DFT results

Crystal; System; Theory; Remark; Hirshfeld spin moment of Au [μ_B]; net magnetic moment (spin) [μ_B]
single Au atom on Se-deficient freestanding monolayer 1T-HfSe₂, one Se atom removed from the top surface; where it lands from above; r2SCAN+rVV10; the spin state depends on the k-mesh; 0.01; 1